Computed values

1. SiO₂ (amorphous, surface OH: 4.1 nm⁻²), those unreacted O-H bonds that were held in place (2 per cell) around the step O-H* + O-Hf(C5H5)(NMe2)2* → (O)2Hf(C5H5)(NMe2)* + HNMe2 (earlier: HfCp(NMe2)3 binds at O-H and loses NMe2 as HNMe2), 1.5 nm² supercell: finite-field PBEsol (remark: not checked against measurements; one small patch, and a learned potential made the glass; the product may have lower forms; each bond is taken as a local mode) summed infrared intensity of their stretches (after the step, field normal to the surface) 29 km/mol